PBEsol ΔSCF on r2SCAN+rVV10 geometries run on α-cristobalite SiO2(101) with 4.9 single silanols per nm², O atom (in C2H5Cl2HfO2; bonded to C and Hf; accepting an H bond from O) of the adsorbed product of the step O-HfCl3* + glycol → O-HfCl2(OCH2CH2OH)* + HCl (earlier: HfCl4 binds at O-H and loses Cl as HCl), coverage 0.61 per nm² (remark: its lab check passed, but had no case like this; the product may have lower forms) finished: O 1s XPS peak position on a binding-energy scale zeroed at the adsorbate-free surface's vacuum level and calibrated with one measured line = 537.58 eV, O 1s CLS relative to the substrate component = -0.36 eV
r2SCAN ΔSCF on r2SCAN+rVV10 geometries run on (0001)-oriented α-Al2O3 with its surface hydroxylated to 15.3 bridging OH per nm², surface O atom (bonded to H and 2 Al, and to Br of the adsorbate; donating 2 H bonds to O; 0.1 Å above the adsorbate-free surface's top heavy atom) beside intact adsorbed BrF3, θ = 0.73 nm⁻² (remark: its lab check passed, but had no case like this) finished: O 1s XPS peak position on a binding-energy scale zeroed at the adsorbate-free surface's vacuum level and calibrated with one measured line = 536.11 eV, O 1s CLS relative to the substrate component = 1.87 eV, O 1s initial-state shift vs. the substrate line = 2.06 eV, relaxation contribution to the O 1s chemical shift with respect to the substrate peak = -0.19 eV
HSE06 ΔSCF on r2SCAN+rVV10 geometries run on fluorinated m-HfO2(-111) slab with 18.3 F atoms per nm² of surface, O atom (bonded to H and C; donating an H bond to F) of intact adsorbed HCOOH, θ = 0.76 nm⁻² (remark: its lab check passed, but had no case like this; the surface is metastable, as it has a lower form; a bond of the surface opens) finished: O 1s XPS peak position on a binding-energy scale zeroed at the adsorbate-free surface's vacuum level and calibrated with one measured line = 541.02 eV, O 1s CLS relative to the substrate component = 3.07 eV